Relaxed structures from a DFT study of N on O's site in amorphous In-Zn oxide (In:Zn = 1:2)

They can include metastable forms and reference structures, such as a clean host or a free molecule. Learned potentials proposed many of the starting structures, and made any amorphous part.

A periodic cell (In24NO83Zn48, charge +1), relaxed in r2SCAN:
156
Lattice="12.443 0 0 0 12.443 0 0 0 12.443" pbc="T T T"
O 8.833 5.974 0.049
O 1.521 6.498 0.13
In 1.56 10.964 0.053
O 8.904 9.581 0.245
O 11.461 11.465 0.21
O 3.728 10.803 0.294
Zn 7.807 1.795 0.449
In 3.758 6.148 0.53
In 4.37 0.384 0.641
In 11.003 9.439 0.678
O 4.104 8.219 1.044
O 2.043 0.31 1.094
O 4.851 2.394 1.059
Zn 0.712 1.704 1.176
O 11.133 1.905 1.221
O 8.449 0.064 1.343
Zn 6.062 7.839 1.426
O 0.67 9.606 1.419
O 5.799 5.794 1.516
O 11.273 7.479 1.454
O 6.478 10.409 1.478
Zn 3.243 3.289 1.71
O 0.728 3.752 1.681
In 7.878 5.181 1.846
In 1.034 7.569 1.848
O 7.627 3.015 2.021
In 10.481 12.44 1.991
Zn 11.274 3.553 2.298
In 8.292 9.656 2.337
In 4.143 10.049 2.3
O 3.299 5.181 2.44
O 7.815 7.638 2.365
O 10.334 10.257 2.631
O 9.827 4.855 2.691
Zn 6.778 11.978 2.667
O 4.565 12.145 2.709
Zn 5.792 2.55 2.76
Zn 10.66 6.57 3.021
Zn 2.503 0.236 3.052
Zn 1.502 4.793 3.143
Zn 0.493 10.629 3.067
O 12.392 0.041 3.177
O 2.655 2.145 3.167
O 0.13 6.179 3.312
In 5.104 5.481 3.523
O 2.368 7.795 3.47
Zn 8.299 1.916 3.622
O 2.441 10.804 3.641
O 5.195 8.906 3.683
O 6.54 1.062 3.812
O 9.778 0.676 4.008
O 7.229 5.387 4
O 7.757 10.755 4.07
O 11.375 3.248 4.275
Zn 8.004 7.15 4.291
O 5.063 3.542 4.378
Zn 10.591 9.434 4.431
Zn 9.548 4.185 4.539
O 9.991 7.547 4.548
O 0.074 9.379 4.555
Zn 4.956 0.344 4.713
In 11.716 1.233 4.762
In 0.797 7.376 4.861
In 3.816 8.124 5.007
In 3.03 2.901 5.062
O 1.902 4.821 5.081
Zn 6.323 9.772 5.061
Zn 8.959 11.792 5.228
O 8.249 2.967 5.268
Zn 1.718 10.144 5.362
O 4.751 6.28 5.484
O 0.992 2.216 5.649
Zn 6.643 4.058 5.637
O 7.368 8.233 5.731
In 12.392 4.251 5.906
O 5.47 11.333 5.891
O 3.652 1.076 6.015
O 10.098 10.368 6.064
O 10.265 4.883 6.182
O 2.08 8.305 6.234
Zn 10.517 6.793 6.321
Zn 3.311 5.429 6.506
O 0.021 6.376 6.529
O 4.768 8.87 6.728
Zn 6.271 7.047 6.814
Zn 8.677 9.171 6.821
O 11.757 0.502 6.878
In 1.57 0.722 6.95
Zn 8.009 1.94 6.906
O 8.441 0.082 7.006
N 1.978 11.118 6.994
O 3.199 3.618 7.138
O 7.289 5.312 7.225
Zn 11.51 11 7.268
Zn 6.671 11.853 7.331
O 6.247 2.739 7.352
In 4.094 10.767 7.45
Zn 9.129 4.432 7.672
O 9.666 7.748 7.711
Zn 1.325 7.308 7.786
O 0.948 10.462 7.863
In 4.373 2.007 7.988
O 12.255 3.619 7.963
Zn 11.141 1.959 8.133
O 3.067 6.444 8.148
O 7.568 10.222 8.064
O 9.234 2.571 8.3
Zn 4.224 7.968 8.432
O 5.144 0.023 8.46
Zn 1.732 3.423 8.486
O 2.284 1.566 8.717
Zn 6.327 4.183 8.69
Zn 8.936 11.405 8.719
O 6.135 7.506 8.804
Zn 8.197 6.628 8.892
O 10.764 10.546 9.069
O 9.799 5.346 9.329
O 0.079 7.272 9.266
O 3.731 9.691 9.286
In 11.873 5.191 9.413
In 10.595 8.427 9.473
O 4.6 3.642 9.617
Zn 6.925 9.19 9.584
Zn 1.831 10.218 9.595
Zn 3.386 5.293 9.758
O 1.486 4.719 9.921
O 11.095 1.439 10.028
Zn 9.043 1.631 10.031
O 7.175 5.169 10.097
O 8.593 8.173 10.106
Zn 5.336 12.309 10.386
O 8.92 12.146 10.511
Zn 1.877 1.133 10.623
O 1.007 11.772 10.589
In 11.266 11.924 10.644
Zn 5.974 6.519 10.65
O 6.044 10.484 10.768
O 4.059 6.726 10.928
Zn 8.812 4.624 10.999
O 3.809 1.009 11.096
Zn 0.851 7.684 11.1
O 1.995 9.209 11.257
Zn 4.397 2.881 11.42
O 11.344 8.175 11.413
O 11.507 4.743 11.533
In 4.343 9.132 11.473
O 8.986 2.775 11.596
O 0.745 2.299 11.688
Zn 11.101 2.578 11.741
O 6.313 7.98 11.884
O 6.377 0.569 12.011
Zn 8.267 7.83 11.995
In 1.128 4.361 12.055
In 7.585 11.238 12.126
O 3.217 4.171 12.303
Zn 10.785 6.356 12.39

A periodic cell (In24NO83Zn48, charge +1), relaxed in HSE06:
156
Lattice="12.443 0 0 0 12.443 0 0 0 12.443" pbc="T T T"
O 8.832 5.971 0.069
O 1.52 6.507 0.142
In 1.582 10.95 0.052
O 8.899 9.587 0.243
O 11.418 11.463 0.209
O 3.735 10.8 0.297
Zn 7.818 1.794 0.453
In 3.753 6.156 0.538
In 4.376 0.381 0.636
In 10.991 9.446 0.676
O 4.112 8.223 1.04
O 2.035 0.296 1.085
O 4.835 2.385 1.059
Zn 0.706 1.698 1.165
O 11.133 1.903 1.23
O 8.453 0.065 1.346
O 11.274 7.494 1.449
Zn 6.066 7.832 1.419
O 0.662 9.614 1.4
O 5.806 5.795 1.53
O 6.487 10.413 1.473
Zn 3.241 3.298 1.712
O 0.741 3.755 1.682
In 1.023 7.584 1.841
In 7.88 5.174 1.861
O 7.623 3.022 2.022
In 10.476 12.441 1.996
Zn 11.289 3.548 2.313
In 8.289 9.667 2.329
In 4.148 10.056 2.296
O 3.312 5.192 2.439
O 7.815 7.662 2.368
O 10.319 10.257 2.625
O 9.828 4.854 2.701
Zn 6.785 11.977 2.666
O 4.568 12.141 2.695
Zn 5.788 2.545 2.753
Zn 2.521 0.238 3.031
Zn 10.662 6.573 3.013
Zn 1.511 4.819 3.141
Zn 0.501 10.638 3.054
O 12.37 0.041 3.181
O 2.669 2.144 3.172
O 0.137 6.2 3.303
In 5.111 5.471 3.523
O 2.353 7.803 3.46
Zn 8.29 1.912 3.632
O 2.443 10.807 3.628
O 5.168 8.92 3.686
O 6.533 1.062 3.807
O 9.781 0.679 4.014
O 7.226 5.398 3.997
O 7.755 10.749 4.066
O 11.385 3.241 4.29
Zn 8.005 7.164 4.285
O 5.059 3.547 4.374
Zn 10.589 9.44 4.429
O 9.996 7.548 4.547
O 0.071 9.395 4.546
Zn 9.563 4.183 4.553
Zn 4.968 0.342 4.725
In 11.718 1.23 4.762
In 0.785 7.405 4.843
In 3.805 8.115 4.996
In 3.024 2.895 5.06
O 1.898 4.795 5.08
Zn 6.313 9.768 5.056
Zn 8.956 11.79 5.232
O 8.254 2.97 5.271
Zn 1.724 10.15 5.351
O 4.739 6.282 5.467
O 0.992 2.201 5.648
Zn 6.648 4.052 5.637
O 7.365 8.236 5.734
In 12.4 4.249 5.907
O 5.463 11.328 5.902
O 3.654 1.087 6.013
O 10.098 10.368 6.068
O 10.285 4.88 6.19
O 2.074 8.306 6.214
Zn 10.523 6.79 6.318
Zn 3.306 5.423 6.501
O 0.031 6.38 6.492
O 4.742 8.876 6.713
Zn 6.275 7.043 6.81
Zn 8.682 9.161 6.829
O 11.767 0.506 6.871
In 1.582 0.723 6.942
Zn 8.01 1.939 6.912
O 8.419 0.077 7.009
N 1.976 11.126 6.992
O 3.2 3.611 7.132
O 7.298 5.309 7.236
Zn 11.514 11.009 7.274
Zn 6.661 11.829 7.349
O 6.242 2.733 7.359
In 4.08 10.766 7.44
Zn 9.15 4.422 7.678
O 9.683 7.745 7.718
Zn 1.314 7.289 7.768
O 0.973 10.488 7.855
In 4.371 2.008 7.978
O 12.26 3.632 7.962
Zn 11.156 1.958 8.142
O 3.059 6.446 8.141
O 7.577 10.212 8.076
O 9.246 2.558 8.299
Zn 4.217 7.978 8.419
O 5.126 0.023 8.458
Zn 1.736 3.42 8.486
O 2.28 1.56 8.709
Zn 6.319 4.181 8.693
Zn 8.94 11.401 8.719
O 6.122 7.503 8.796
Zn 8.201 6.609 8.898
O 10.771 10.54 9.079
O 9.812 5.332 9.338
O 0.069 7.26 9.264
O 3.737 9.703 9.278
In 11.878 5.187 9.428
In 10.591 8.423 9.477
O 4.589 3.636 9.611
Zn 6.928 9.177 9.587
Zn 1.846 10.238 9.599
Zn 3.376 5.303 9.764
O 1.482 4.712 9.928
O 11.102 1.418 10.036
Zn 9.056 1.627 10.037
O 7.172 5.167 10.1
O 8.598 8.153 10.106
Zn 5.323 12.294 10.386
O 8.915 12.141 10.51
Zn 1.87 1.122 10.621
Zn 5.971 6.524 10.642
O 0.994 11.761 10.614
In 11.254 11.912 10.655
O 6.044 10.476 10.777
O 4.06 6.72 10.943
Zn 8.805 4.628 11.01
O 3.803 1.001 11.105
Zn 0.852 7.694 11.101
O 2.013 9.209 11.253
Zn 4.377 2.88 11.418
O 11.343 8.189 11.409
O 11.524 4.753 11.538
In 4.353 9.132 11.483
O 8.991 2.773 11.595
O 0.751 2.31 11.689
Zn 11.107 2.575 11.747
O 6.312 7.981 11.879
O 6.372 0.558 12.018
Zn 8.264 7.833 11.998
In 1.133 4.364 12.062
In 7.58 11.241 12.13
O 3.214 4.186 12.305
Zn 10.783 6.364 12.39

A periodic cell (In24O84Zn48), relaxed in r2SCAN:
156
Lattice="12.443 0 0 0 12.443 0 0 0 12.443" pbc="T T T"
O 8.856 5.932 0.02
In 1.571 10.957 0.115
O 1.555 6.483 0.172
O 8.886 9.61 0.314
O 3.786 10.814 0.334
O 11.492 11.736 0.352
Zn 7.721 1.788 0.452
In 3.719 6.127 0.507
In 11.021 9.652 0.732
In 4.244 0.397 0.772
O 4.279 8.157 1.012
O 4.78 2.381 1.129
O 11.3 7.565 1.147
O 2.046 0.268 1.245
Zn 0.642 1.602 1.176
O 11.094 2.01 1.248
Zn 6.197 7.637 1.248
O 8.413 0.088 1.388
O 5.841 5.685 1.473
O 6.473 10.491 1.512
Zn 3.159 3.327 1.745
O 0.801 3.759 1.721
O 0.678 9.805 1.692
In 7.922 5.127 1.834
In 1.113 7.742 1.754
In 10.43 0.111 2.016
O 7.596 2.998 2.048
In 4.47 9.967 2.173
Zn 11.323 3.63 2.284
O 7.84 7.62 2.34
In 8.263 9.641 2.368
O 3.322 5.262 2.469
O 9.877 4.932 2.677
O 10.285 10.285 2.687
Zn 6.863 12.046 2.665
Zn 5.726 2.594 2.798
Zn 10.706 6.692 2.801
O 4.252 11.962 2.923
O 12.316 0.198 3.092
Zn 1.492 4.916 3.134
O 2.728 2.193 3.241
O 0.179 6.39 3.2
Zn 2.358 0.296 3.25
Zn 0.463 10.801 3.399
In 5.146 5.531 3.519
O 2.362 8.095 3.462
Zn 8.24 1.947 3.651
O 6.437 1.056 3.796
O 5.253 8.914 3.753
O 7.267 5.386 3.968
O 7.66 10.768 4.049
O 9.752 0.743 4.051
O 11.408 3.347 4.278
Zn 8.044 7.133 4.281
O 5.078 3.606 4.415
Zn 10.55 9.382 4.418
Zn 9.568 4.244 4.533
O 10.036 7.49 4.464
Zn 4.878 0.253 4.734
In 11.77 1.338 4.737
O 0.007 9.456 4.787
O 1.73 11.733 4.84
In 0.816 7.461 4.851
In 3.816 8.207 5.026
In 3.035 2.979 5.111
O 1.869 4.939 5.076
Zn 6.333 9.766 5.176
Zn 8.841 11.83 5.151
O 8.269 2.994 5.283
O 4.737 6.338 5.465
O 1.02 2.297 5.714
Zn 6.621 4.025 5.651
O 7.398 8.192 5.74
O 9.869 10.321 5.943
In 12.402 4.304 5.964
Zn 1.422 10.164 5.997
O 5.462 11.33 5.983
O 3.72 1.154 6.059
O 10.27 4.921 6.198
Zn 10.535 6.831 6.311
O 2.11 8.362 6.251
Zn 3.311 5.49 6.503
O 0.053 6.458 6.578
In 1.703 0.562 6.739
O 11.82 0.55 6.8
Zn 6.333 6.977 6.828
O 4.79 8.865 6.782
Zn 8.041 1.926 6.914
Zn 8.627 9.124 6.932
O 8.444 0.058 6.985
Zn 10.987 11.337 7.064
O 3.212 3.687 7.158
O 7.236 5.215 7.165
O 6.264 2.654 7.409
Zn 6.668 11.92 7.391
Zn 9.088 4.373 7.633
In 4.182 10.718 7.622
O 2.088 11.089 7.593
Zn 1.36 7.384 7.838
O 9.751 7.762 7.758
In 4.349 2.002 8.02
O 12.217 3.611 8.002
O 7.479 10.201 8.107
Zn 11.21 1.899 8.194
O 3.056 6.446 8.17
O 9.294 2.493 8.299
Zn 1.7 3.379 8.458
Zn 4.308 7.891 8.469
O 5.148 0.016 8.553
O 2.254 1.522 8.616
Zn 6.33 4.141 8.694
O 6.249 7.471 8.802
O 10.684 10.735 8.832
Zn 8.809 11.343 8.852
Zn 8.383 6.666 9.032
O 0.567 8.646 8.978
O 9.697 5.173 9.318
In 10.826 8.61 9.444
O 3.746 9.556 9.37
Zn 1.764 10.122 9.518
O 4.579 3.609 9.634
In 11.756 5.026 9.561
Zn 6.973 9.141 9.694
Zn 3.351 5.256 9.76
O 1.442 4.703 9.916
Zn 9.081 1.542 10.034
O 11.117 1.268 10.062
O 7.166 5.124 10.092
O 8.774 8.267 10.135
Zn 1.868 1.068 10.528
O 11.649 6.889 10.536
Zn 5.292 12.308 10.495
Zn 5.989 6.469 10.627
O 1.104 11.686 10.591
O 8.854 12.098 10.595
In 11.352 11.691 10.681
O 6.035 10.477 10.807
O 4.095 6.675 10.914
Zn 8.747 4.506 11.018
Zn 0.783 7.91 11.023
O 3.766 0.985 11.158
O 11.596 9.566 11.184
Zn 4.345 2.841 11.438
In 4.321 9.124 11.455
O 2.107 9.159 11.521
O 8.891 2.673 11.585
O 11.448 4.414 11.631
O 0.828 2.213 11.717
Zn 11.121 2.413 11.743
O 6.441 7.968 11.773
Zn 8.411 7.838 11.99
O 6.299 0.549 12.128
In 1.114 4.315 12.07
In 7.569 11.251 12.144
Zn 10.823 6.222 12.239
O 3.206 4.151 12.317
